Simulation summary

1. Ti4AuZn (C2/m): PET-OMat-S (machine-learned potential) volume per atom 16.8 Å³/atom
2. ε-cobalt monosilicide, neutral Si-on-Co antisite defect (SiCo), silicon-rich, 32 atoms/cell: MACE-MPA-0 (machine-learned potential) E_form 2.06 eV
3. rhombohedral Al2NP (R-3m): DFT-PBEsol electronic DOS in a window of about ±0.2 eV centered on the Fermi energy 0.206 states/eV per atom, average band velocity magnitude at EF 8.206 10⁵ m/s, Hill shear modulus 49.39 GPa, aggregate Young's modulus Y (VRH) 133.6 GPa, elastic modulus C11 189.9 GPa, elastic modulus C12 127.4 GPa
4. MoSSe, 2D sheet, +1% in-plane biaxial strain: hybrid DFT (HSE06) (remark: doubtful) ionization energy 5.76 eV
5. Hf2ZrCN2 (P3m1): r2SCAN+SOC electronic DOS in a window of about ±0.4 eV centered on the Fermi energy 0.272 states/eV per atom
6. titanium dioxide-II (Pbcn), neutral Ti monovacancy (VTi), oxygen-rich, 24 atoms/cell: DFT (r2SCAN) E_form 5.95 eV
7. CuPt-ordered GaAs0.5Sb0.5, neutral As monovacancy (VAs), 28 atoms/cell: DFT (r2SCAN) mean outward relaxation of the nearest neighbours around the defect -0.656 Å, maximum host-atom displacement 2.509 Å
8. orthorhombic Ba10InAl10Bi (Pmm2): DFT-PBE (remark: doubtful: it includes the strain energy of another functional's geometry) formation energy from the elements -0.36 eV atom⁻¹